DFT results

wurtzite GaN in P63mc, Ca on Ga's site next to F on N's site, charge 0, spin 1/2, about C1 symmetry, nucleus: F with 2 Ga at 1.96 to 1.98 Å and 1 Ca at 2.18 Å, part of the defect, 2.65 Å from the atom with the most spin by hybrid DFT (HSE06) (remark: this charge is never the stable one; in a test radical the isotropic part was over 25% off the all-electron value) -> principal value of A(¹⁹F) with the smallest magnitude 753 MHz, principal fluorine-19 hyperfine coupling of intermediate magnitude 760 MHz, ¹⁹F hyperfine A-tensor eigenvalue with the largest absolute value 997 MHz, core contribution to the ¹⁹F Fermi-contact hyperfine coupling -38.4 MHz